{"formula": "CaZrSe3 (calcium zirconium selenide)", "sg": "Pnma", "xc": "r2SCAN meta-GGA", "density [g/cm³]": 4.872, "mean distance to the nearest neighbour [Å]": 2.714, "lattice constant a [Å]": 8.827, "lattice constant b [Å]": 3.885, "lattice constant c [Å]": 14.64, "mean distance from the Ca site to its 8 nearest neighbours [Å]": 3.168}
{"formula": "Ba3SrZn3H14 (barium strontium zinc hydride)", "sg": "P31m", "xc": "r2SCAN meta-GGA", "density [g/cm³]": 4.134, "mean distance to the nearest neighbour [Å]": 1.978, "lattice constant a [Å]": 7.021, "lattice constant c [Å]": 6.679, "mean distance from the H site to its first shell of neighbours [Å]": 2.151}
{"formula": "rutile SnO2", "xc": "GGA-PBEsol", "density [g/cm³]": 6.829, "mean distance to the nearest neighbour [Å]": 2.067, "lattice constant a [Å]": 4.773, "lattice constant c [Å]": 3.217, "mean distance from the Sn site to its 6 nearest neighbours [Å]": 2.071, "expt.": "density = 7 g/cm³ (cassiterite, synthetic), a = 4.737, c = 3.185 Å (tetragonal)"}
{"formula": "DyIrAl2 intermetallic", "sg": "Cmcm", "xc": "GGA-PBEsol", "remark": "not the ground state", "density [g/cm³]": 9.161, "mean distance to the nearest neighbour [Å]": 2.613, "lattice constant a [Å]": 4.150, "lattice constant b [Å]": 9.935, "lattice constant c [Å]": 7.186, "mean distance from the Ir site to its 9 nearest neighbours [Å]": 2.690}